DFT results

Q: What does RPA@r2SCAN give for PtCu₂Al intermetallic (Pmm2, no. 25)?
A: The enthalpy of formation is -0.5 eV atom⁻¹.

Q: What does PBEsol+SOC give for CdMg₅S₄Te₂ (P3m1, no. 156)?
A: The calculated band gap Eg is 0.7 eV.

Q: What does PBEsol give for PdGa₇ intermetallic (Fm3̄m, no. 225)?
A: The density of states within about 0.2 eV of the Fermi energy is 0.408 states/eV per atom, the c11 is 88.05 GPa, the c12 is 72.89 GPa and the c44 is -3.20 GPa.

Task: estimate the HSE06+D3 result for 1T-HfSe₂ (P3̄m1, no. 164) (+1.5% shear, axes [11̄00] and [0001]).
Answer: average distance from each atom to its closest neighbor 2.660 Å, smallest first-neighbour distance of selenium 2.660 Å and longest Se–X distance (X = first-shell neighbor) 2.660 Å